tetragonal Cd1 Cu2 O4 Zn1 (P4/mmm) by HSEsol => calculated band gap Eg 0.00 eV
tetragonal Cu2 Hf1 Si4 Zr1 (P4mm), -1% biaxial strain parallel to (001) by PBE => cell volume per atom 15.3 Å³/atom
orthorhombic C3 Mo2 N4 Ti5 (Imm2), +3% biaxial strain parallel to (100), zero out-of-plane strain by PBEsol => total energy per atom referenced to zero strain 37.03 meV/atom, average in-plane stress (tensile positive) 19.20 GPa
monoclinic Al3 Au2 Ga3 Ir2 (Pm), -0.8% strain applied along the [001] axis by LDA => DOS within ~0.2 eV of EF 0.212 states/eV per atom, total energy per atom referenced to zero strain 0.552 meV/atom, uniaxial stress σ (positive in tension) -1.370 GPa
trigonal B8 Fe1 W3 (P3m1) by r2SCAN => calculated band gap Eg 0.00 eV
hexagonal Ga1 O3 Sc1 (P6_3/mmc) by r2SCAN => hole effective mass (harmonic mean over directions) 1.117 mₑ
tetragonal Al1 H4 Tl1 (I4/mcm) by HSE06 => calculated band gap Eg 0.64 eV
monoclinic Ru5 Ta3 W2 (P2/m), under 16 GPa by r2SCAN => calculated band gap Eg 0.00 eV